We ran r2SCAN+rVV10 on rock-salt lanthanum monoxide (Fm3̄m) and found that its net moment is 0.0 μB/atom.
We ran Meep, on r2SCAN on TiOsIr₂ (P4/mmm) and found that its contrast of the mask's dense lines is 91.5 % and its mask's difference in best focus between two pitches is 12.5 nm.
When Co₂AlRh₃S₈(022̄1) surface (R3̄m) is calculated with r2SCAN+rVV10, the ionization energy is 5.4 eV.
We ran r2SCAN+U on CsLiV₂Si₄O₁₂ (C2/m) (temperature: 300) and found that its share of the heat-carrying phonons' scattering that is by four-phonon collisions at 300 K by the Boltzmann equation in r2SCAN+U is 8.9 % and its free path beyond which half of the heat is carried at 300 K by the Boltzmann equation in r2SCAN+U is 15.4 nm.
We ran linear response in r2SCAN on Ti₇N₈ (Fm3̄m) (spin-orbit: if heavy) and found that its electron-phonon coupling λ is 0.53.
We ran DFT-r2SCAN on La₃Pd₆Ga₂ (Im3̄m) and found that its energy of formation is -0.8 eV/atom.
We ran DFT-r2SCAN on ScS2 (C2/m) and found that its bulk modulus is 50 GPa.
When Ga₃AlO₆ (R3̄) is calculated with DFT-r2SCAN, the bulk modulus is 240 GPa.
When GaSiPN₄ (R3) is calculated with first-order quasi-harmonic phonons in HSE06 (with r2SCAN's k-mesh correction), the highest thermal expansion in any direction at 300 K by HSE06 is 2.0 10⁻⁶/K and the size of the thermal expansion along the axis that changes most at 300 K by HSE06 is 2 10⁻⁶/K.
When YGeI (P3̄m1) is calculated with DFT-r2SCAN, the width of the hyperbolic range of photon energy is 0.37 eV, the chroma C* is 14, the lightness L* is 68, the redness a* is 1, the yellowness b* is 14 and the least plasma energy over polarisations is 0.39 eV.
When BaTb2PdO5 (Pnma) is calculated with DFT-HSE06 (remark: 4f levels left out), the theoretical least direct gap is 3.46 eV.
We ran DFT-r2SCAN on Be₂B₂O₅ (C2) and found that its energy of formation is -2.7 eV/atom.
When perovskite-type CdVO₃ is calculated with HSE06, on the structure from r2SCAN+U, the electronic permittivity is 6.38.
We ran r2SCAN+rVV10 on PtTe₅ (P3̄m1) and found that its shear modulus is 24 GPa and its Young's modulus is 59 GPa.
When K₂Cd₃Te₄ (Pnma) (temperature: 300) is calculated with r2SCAN+rVV10, the lattice thermal conductivity in its best direction at 300 K by the Boltzmann equation in r2SCAN is 0.64 W/(m K), the mean lattice thermal conductivity with one isotope of each element at 300 K by the Boltzmann equation in r2SCAN is 0.53 W/(m K), the share of the heat-carrying phonons' scattering that is by four-phonon collisions at 300 K by the Boltzmann equation in r2SCAN is 11.3 %, the free path beyond which half of the heat is carried at 300 K by the Boltzmann equation in r2SCAN is 17.8 nm, the lattice thermal conductivity along a at 300 K by the Boltzmann equation in r2SCAN is 0.40 W/(m K) and the lattice thermal conductivity along b at 300 K by the Boltzmann equation in r2SCAN is 0.53 W/(m K).
When half-Heusler LuNiBi (F4̄3m) is calculated with DFT-r2SCAN, the shear modulus is 59 GPa and the Young's modulus is 145 GPa.